{"compound": "Zr in place of Hf at the 180° domain wall on (010) in polar orthorhombic (Pca21) Hf0.5Zr0.5O2", "system": "with the tetragonal pattern kept and the polar layers in register, cations ordered in planes that alternate along c, charge 0, defect at (0, 0, 0) of the non-polar parent's cell, one defect per 53 Å² of wall, wall moving with oxygen staying in its cation tetrahedron", "method": "LDA on r2SCAN+rVV10 geometries", "remark": "not checked against measurements", "energy barrier for the domain wall to step through the defect in the easier direction [eV]": 0.052, "E_a for the wall step through the defect, harder direction [eV]": 0.084, "ΔE_barrier for the DW to pass the defect, overall, easier direction [eV]": 0.102, "overall DW propagation barrier across the defect site (harder direction) [eV]": 0.108, "DW migration barrier, defect-free, same wall area [eV]": 0.080}
{"compound": "h-BN", "space_group": "P6_3/mmc, #194", "system": "Mg at the B position", "method": "HSE", "remark": "not checked against measurements", "ZPL (e⁻ capture at q = 0) [eV]": 3.51, "reorganisation energy λ for electron capture by a centre of charge 0 [eV]": 0.66, "average phonon energy for electron capture in charge state 0 [meV]": 125, "classical barrier for nonradiative electron capture in the 0 charge state [eV]": 3.10, "luminescence peak if a centre of charge 0 captures an electron radiatively [eV]": 2.86, "emission FWHM at 300 K for electron capture in charge state 0 [eV]": 0.68}
{"compound": "two-atom system of uncharged Zn and Se in free space", "system": "state: lowest found, energy reference: free atoms", "method": "scalar-relativistic MP2", "remark": "not checked against measurements", "interaction energy ΔE_int at 0.35 Å [eV]": 4509.6, "interaction energy ΔE_int at 0.4 Å [eV]": 3099.4, "interaction energy ΔE_int at 0.45 Å [eV]": 2223.8, "interaction energy ΔE_int at 0.5 Å [eV]": 1625.6, "interaction energy ΔE_int at 0.6 Å [eV]": 903.3, "interaction energy ΔE_int at 0.7 Å [eV]": 531.5}
{"compound": "HF-aided breaking of the Si-Si bond by H2O under aqueous conditions in silicon modeled as the cluster Si(SiH3)F2-SiH3", "system": "plus 3 explicit H2O, etchant conc. 1 M, proceeding associatively", "method": "ωB97M-V/C-PCM//B3LYP-D4", "remark": "this method missed its lab check", "G(product complex) − G(separated reactants) at 25 °C [kJ/mol]": -93.5}
{"compound": "TiC", "space_group": "Fm-3m, #225", "system": "vacancy-mediated Pt diffusion, C-substitutional, in a pair with V_C, rich limits at Δμ_i = 0 or zero vacancy formation energy, whichever is reached first, without other compounds", "method": "PBEsol on r2SCAN geometries", "remark": "the same calculation in r2SCAN missed its lab check; diffusion in real samples may be far faster", "activation energy of diffusion with equilibrium vacancies, Ti-rich [eV]": 2.40, "activation energy of diffusion with equilibrium vacancies, C-rich [eV]": 3.07}
{"compound": "gas-phase dissociative ionization e⁻ + SiPh(OMe) → SiPh + OCH3⁺ (rearranged) + 2 e⁻", "method": "B2GP-PLYP-D3(BJ)//ωB97X-D3(BJ)", "remark": "not checked against measurements", "thermodynamic energy threshold E_thr at 0 K [eV]": 11.83}
{"compound": "dissociation of adsorbed Mo(PF3)6 into adsorbed Mo(PF3)5 and PF3 on the Si-terminated Mo3Si(110) surface", "method": "r2SCAN+rVV10//rev-vdW-DF2", "remark": "this method puts whole depositions too far uphill; a ligand is bound by another atom than usual", "Δ_rE for separately adsorbed species [eV]": -1.19}
{"compound": "rhombohedral Bi2Te3", "space_group": "R-3m", "system": "B on Te's site, on the 6c site with 3 Bi + 2 Te neighbours at a mean 3.36 Å", "method": "r2SCAN+rVV10 with HSE06 band edges", "remark": "a further charge may be stable; this method missed its lab check", "highest thermodynamically stable charge state [e]": 3}
{"compound": "the reaction CHNH* → CNH* + H* on Al-terminated Al3Ta(110)", "method": "rev-vdW-DF2", "transition-state C–H bond length for the bond being broken [Å]": 1.56, "ν‡ (magnitude of the imaginary frequency, fixed slab) [1/cm]": 832, "transition-state net Bader charge of the adsorbate [e]": -2.03, "E_ZPE(TS) − E_ZPE(IS) [eV]": -0.18}
{"compound": "vapor-phase elimination of atomic O from SnOI to give SnI", "method": "ωB97M-V//ωB97X-D3(BJ)", "remark": "not checked against measurements", "0 K bond dissociation energy [eV]": 3.33}
{"compound": "a shorted capacitor of tetragonal (P4mm) BaTiO3 (001) between RuO2-ended SrRuO3(001) electrodes", "system": "17 cation planes thick, ending in BaO, cubic perovskite SrRuO3 strained to fit the film, abrupt single-domain model, with Sr in place of all the outermost cations at its top interface, polarized away from the top interface", "method": "HSE06 band edges on the r2SCAN+rVV10 line-up", "remark": "this method missed its lab check; sensitive to spin", "φ_Bn at the interface where P points from the electrode into the film [eV]": 1.52, "electron SBH at the interface on the head side of the polarization vector [eV]": 0.73, "hole barrier height for polarization directed away from the interface [eV]": 1.79, "Schottky barrier for holes Φ_Bp (P toward the contact) [eV]": 2.57}
{"compound": "low-density amorphous InGaZnO4 (4.75 g/cm³)", "system": "O atom (neighbours Ga at 1.83 Å (which has 4 O), Ga at 1.85 Å (4 O), In at 2.18 Å (5 O), In at 2.40 Å (6 O); 2.96 Å from the defect) at interstitial H (charge -1; as H on metal; nearest metals Ga at 1.6 Å, In at 2.9 Å, Zn at 2.9 Å, In at 3.1 Å and Zn at 3.1 Å)", "method": "r²SCAN", "remark": "not checked against measurements; a learned potential made the glass; the structure isn't a minimum in HSE06; usually not the lowest form at this charge; includes a lasting rearrangement of the glass; without the cell's charged background, about 0.2 eV higher per unit of positive charge; with the core hole its sign may differ", "initial-state ΔBE(O 1s) vs. the O mean in the defect-free film [eV]": -0.25, "initial-state oxygen 1s core-electron binding energy minus that of the same atom without the defect [eV]": -0.65}